Simulation summary

trigonal Sc2Zr3N4 (space group P-3m1), (10-10) surface, film 5.6 angstroms in thickness
functional: HSE
near-Fermi-level density of states (DOS, window half-width ≈ 0.2 eV): 0.334 states/eV per atom